DFT results

SCAN predicts that intermetallic Mg3HfTi2Ag6 (space group Cmmm) has a density of states within about 0.4 eV of the Fermi energy of 0.563 states/eV per atom, a spin polarization near EF of 18.52 % and a maximum local spin moment of 1.002 Bohr magnetons. LAK predicts that CuAu-I ordered InGaAs2 (space group P-4m2) has a theoretical E_gap of 0.42 eV. As measured, Ga0.5In0.5As (alloy, F-43m) has a band gap of 0.81 eV. DFT-r2SCAN predicts that intermetallic Ti4CoGa3 (space group Pmm2) (on the lattice of Zr4CoGa3) has an average nearest-neighbor distance of 2.595 angstrom and a ⟨dNN⟩ (Ti site, 7-fold coordination) of 2.841 angstrom. TPSS predicts that intermetallic Mo4RhPt2Ni (space group Amm2) has a density of states within about 0.2 eV of the Fermi energy of 1.014 states/eV per atom. DFT-PBEsol predicts that InScN2 (indium scandium nitride) (space group P-3m1) (P-3m1 order with 25% unlike pairs) has a V/N of 14.0 Å^3/atom. DFT-PBEsol predicts that perovskite YCrO3 (+0.8% uniaxial strain along [100]) (remark: not the ground state) has a V/N of 10.8 Å^3/atom. DFT-PBEsol predicts that intermetallic CrZn3 (space group I4/mmm) (spins alternating (110) planes) has a V/N of 13.5 Å^3/atom. PBEsol+SOC predicts that intermetallic MnFe5Al6 (space group P4/mmm) (+2.25% shear strain between [110] and [001]) has a density of states within about 0.4 eV of the Fermi energy of 1.098 states/eV per atom, a maximum local spin moment of 2.152 Bohr magnetons and a highest atom-resolved orbital moment mL in absolute value of 0.045 Bohr magnetons. AM05 gives ScTi3Bi2P2 (space group P-3m1) (P3m1 order with 2% unlike pairs) (remark: doubtful: it includes the strain energy of another functional's geometry) an E_f of -0.88 eV/atom. SevenNet-0 (machine-learned potential) gives Ti6Tl2O (titanium thallium oxide) (space group Fm-3m) (remark: without LO-TO splitting) a top zone-centre optical mode of 395 cm^-1. DFT-r2SCAN gives SiC2N4 (space group Pn-3m) (+2.4% biaxial strain in the (111) plane) an energy at which optical absorption first reaches 10 per micrometre of 4.896 eV, a reflectivity R(λ = 589 nm) of 6.885 %, a n(589 nm) of 1.712, an absorption index k at 589 nm of 0.000, a n(193 nm) of 1.709 and an absorption index k at 193 nm of 1.230. PBEsol+DMFT gives intermetallic Co7Pb (space group I4/mmm) a long-time d-shell moment in the paramagnet (maximum over sites) of 0.799 Bohr magnetons, a maximum instantaneous local moment of a d shell of 1.617 Bohr magnetons and a mass enhancement factor of 2.326. AM05 gives CaCoGe (calcium cobalt germanide) (space group Pnma) (at 6 GPa) a V/N of 16.0 Å^3/atom. DFT-PBEsol gives intermetallic Sc4Pd3 (space group R-3m) a density of states within about 0.2 eV of the Fermi energy of 0.839 states/eV per atom, a polycrystalline shear modulus in the Voigt-Reuss-Hill approximation of 34.82 GPa, a VRH Young's modulus of 93.51 GPa, a single-crystal elastic constant C11 of 143.9 GPa, a single-crystal elastic constant C12 of 83.75 GPa and a single-crystal elastic constant C13 of 75.34 GPa. DFT-HSE06 predicts that Ni5GaAs (nickel gallium arsenide) (space group P4/mmm) has an E_f of -0.34 eV/atom. DFT-HSE06 predicts that BaSiP2O8 (space group C2/m) (-2.4% biaxial strain in the (001) plane, other dimensions held) has a theoretical E_gap of 7.55 eV.